Simulation summary

Calculations on Cd4 Pd1 (space group I4/m) with r2SCAN+rVV10 yield an average volume per atom of 18.6 A^3/atom.

Calculations on N6 Sn2 Ti9 Zn6 (space group P-1) with r²SCAN yield an average volume per atom of 13.5 A^3/atom.